Q: What does r2SCAN meta-GGA give for La2Pd6Sn in P-3m1?
A: The real part of the dielectric function at 633 nm is 2.8 and the optical dielectric constant (imaginary part, 633 nm) is 21.

Q: What does GW (G0W0 from r2SCAN) give for Ba3Zn6Si4TeO20 in C2/m?
A: The calculated minimum direct band gap is 5.70 eV, the quasiparticle weight at the valence band maximum is 0.79, the spectral weight of the quasiparticle peak at the CBM is 0.85, the calculated band gap including spin-orbit coupling is 5.58 eV and the calculated min. direct gap (incl. SOC) is 5.70 eV.
Measurements on Ba3Zn6Si4TeO20 (monoclinic) find a band gap of 4.4 eV.

Q: What does r2SCAN+rVV10 shifted to the HSE06 gap give for triclinic C7H12Cl3NO4 in P-1?
A: The refractive index at 589 nm in a direction 49° from the a axis is 1.58, the principal refractive index at 589 nm (axis inclined 52° to c) is 1.64 and the refractive index at 589 nm in a direction 44° from the a axis is 1.68.

Q: What does r2SCAN+rVV10 give for monoclinic Cs2Rb3KCl6 in C2/m?
A: The effective hole mass along a direction 5° from the a axis is 4.5 mₑ, the hole effective mass along the b axis is 7.7 mₑ and the hole effective mass at 5° from the c* axis is 8.2 mₑ.

Q: What does r2SCAN meta-GGA give for tetragonal TlNi2S2 in I4/mmm?
A: The volume-normalised absorption cross-section of a small spherical particle in water over 400–700 nm is 16 μm²/μm³ and the volume-normalised absorption cross-section of a small spherical particle in water over 700–1350 nm is 8.8 μm²/μm³.

Q: What does r2SCAN+rVV10 give for the 119Sn Mössbauer effect in monoclinic Cu2HgSnTeSe3 in Cm?
A: The δIS (Sn, rel. to CaSnO3 or SnO2) is 1.97 mm/s, the quadrupole splitting ΔEQ of Sn is 0.19 mm/s, the electric field gradient (EFG) Vzz at tin nuclei is -2.16 ×10²¹ V/m² and the EFG asymmetry (Sn) is 0.63.

Q: What does r2SCAN meta-GGA give for Sr3TeO6 in R-3?
A: The me* (DOS) is 0.53 mₑ, the effective density of states in the conduction band at 300 K is 9.6e+18 cm^-3, the energy difference between the first and second conduction bands is 0.96 eV, the mh* is 4.5 mₑ, the DOS effective mass m*_DOS (holes) is 10 mₑ and the effective density of states at the valence band edge at 300 K is 8.1e+20 cm^-3.

Task: estimate the r2SCAN meta-GGA result for monoclinic Cr16SiC4 in C2/m.
Answer: net spin moment 0.00 Bohr magnetons per atom

Task: estimate the r2SCAN+U result for MnF3 in P4/m.
Answer: number of electrons in occupied 3d states per Mn atom 4.7, barycentre of the filled part of the Mn 3d band referenced to the valence band edge Ev -3.99 eV, number of electrons in occupied 2p states per F atom 5.6 and barycentre of the filled part of the F 2p band referenced to the valence band edge Ev -4.12 eV

Q: What does r2SCAN meta-GGA give for the 99Ru Mössbauer effect in orthorhombic MgRuSn in Imma?
A: The chemical isomer shift of Ru relative to ruthenium metal is -0.53 mm/s, the Mössbauer quadrupole coupling of ruthenium is -0.81 mm/s, the electric field gradient (EFG) Vzz at ruthenium nuclei is -10.5 ×10²¹ V/m² and the EFG asymmetry (Ru) is 0.28.

Q: What does r2SCAN meta-GGA give for monoclinic W2Mo9 in C2/m?
A: The C46 is -0.3 GPa.

Task: estimate the r2SCAN+U shifted to the HSE06 gap result for triclinic MnV5(PO4)6 in P1.
Answer: long-wavelength index of refraction 2.29, high-frequency dielectric constant 5.23, n(589 nm) 1.85, double refraction at long wavelengths 0.639, 589 nm birefringence 0.123 and direct absorption onset at α = 1 μm⁻¹ 0.82 eV

Q: What does r2SCAN meta-GGA give for monoclinic AlH7B2P2O13 in C2/c?
A: The ⟨V_Bader⟩(Al) is 3.2 Å^3, the ⟨V_Bader⟩(H) is 2.0 Å^3, the ⟨V_Bader⟩(B) is 1.1 Å^3, the ⟨V_Bader⟩(P) is 2.7 Å^3 and the ⟨V_Bader⟩(O) is 14.7 Å^3.

Task: estimate the r2SCAN+rVV10 result for tetragonal Cs2TiI2Cl4 in I4/mmm.
Answer: number of electrons in occupied 5p states per Cs atom 6.0, barycentre of the filled part of the Cs 5p band referenced to the valence band edge Ev -7.00 eV, number of electrons in occupied 3d states per Ti atom 2.5, number of electrons in occupied 5p states per I atom 5.4, barycentre of the filled part of the I 5p band referenced to the valence band edge Ev -0.92 eV and number of electrons in occupied 3p states per Cl atom 5.5

Q: What does r2SCAN meta-GGA give for orthorhombic CaRh2Al3 in Cmcm?
A: The perceptual lightness L* is 78, the CIELAB a* (+ red, − green) is -1, the b* value is 14 and the C*ab is 14.

Q: What does r2SCAN+rVV10 give for monoclinic GeMoTe6 in C2/m?
A: The Mo magnetic moment is 0.90 μ_B.